Calculated properties

Ra2PbTeO6 (Fm-3m), (110) surface, 12.3 Å film | MS-B86bl (remark: doubtful: it includes the strain energy of another functional's geometry) | surface energy γ: 0.47 J/m²
orthorhombic Y3Sn7 (010) (Cmmm), 13.1 Å thick | DFT-PBEsol | surface energy γ: 1.15 J/m²
monoclinic Ta5Mo3 (010) (C2/m), 6.4 Å thick | r²SCAN+SOC (remark: doubtful: it includes the strain energy of another functional's geometry) | surface energy γ: 3.41 J/m²
orthorhombic Fe2Pt3 (100) (Fdd2), 9.2 Å thick | DFT (LDA) (remark: doubtful: it includes the strain energy of another functional's geometry) | surface energy γ: 2.03 J/m²
tetragonal Sc5As4S (100) (I4/m), 8.5 Å thick | DFT-r2SCAN | surface energy γ: 1.03 J/m²
tetragonal Zr4NO (110) (I4_1md), 5.4 Å thick | DFT-PBEsol | surface energy γ: 2.42 J/m²
tetragonal MgPdAu6 (100) (I4/mmm), 4.0 Å thick | DFT-PBEsol | surface energy γ: 1.33 J/m²
RbNa2Bi (Fm-3m), (110) surface, 16.9 Å film | DFT (LDA) (remark: doubtful: it includes the strain energy of another functional's geometry) | surface energy γ: 0.40 J/m²
beta-SrHfS3 (100), 3.5 Å thick | r²SCAN+D3(BJ)+SOC | surface energy γ: 1.13 J/m²
Cs2ReFBr5 (I4mm), (100) surface, 11.2 Å film | SevenNet-l3i5 (machine-learned potential) (remark: not the ground state) | surface energy γ: 0.04 J/m²
cubic TiMnCoGe (110) (F-43m), 4.1 Å thick | optPBE-vdW (remark: doubtful: it includes the strain energy of another functional's geometry) | surface energy γ: 1.95 J/m²
tetragonal WIr2Al (110) (P4/mmm), 4.0 Å thick | HSE12s+SOC (remark: doubtful: it includes the strain energy of another functional's geometry) | surface energy γ: 3.11 J/m²
tetragonal LaNi2Si2 (100) (P4/nmm), 8.1 Å thick | DFT-HSE06 (remark: doubtful: it includes the strain energy of another functional's geometry) | surface energy γ: 1.40 J/m²
rhombohedral YPt2Al (11-20) (R-3m), 4.3 Å thick | SevenNet-l3i5 (machine-learned potential) | surface energy γ: 1.21 J/m²
ZrNbO4 (C2/m), (001) surface, 12.8 Å film | r²SCAN+D3(BJ) (remark: doubtful: a missing or small moment may come from starting with too little spin, or none) | surface energy γ: 1.02 J/m²
trigonal Mn2Ga2Sn (0001) (P-3m1), 9.9 Å thick | DFT (LDA) (remark: doubtful: it includes the strain energy of another functional's geometry) | surface energy γ: 1.88 J/m²